First-principles data

With r2SCAN+rVV10, we obtain for Ti4CoCu8Al3 (P4/mmm) (external pressure of 4 GPa) a D(E) averaged from about 0.4 eV below to about 0.4 eV above EF of 0.541 states/eV per atom, a spin polarisation of the electronic states near the Fermi level of 3.69 % and a maximum spin magnetic moment on a single atom of 1.775 μ_B.
With r2SCAN+D3(BJ), we obtain for ordered Si0.75Ge0.25S2 (I-42m) a ΔEf of -0.69 eV atom⁻¹.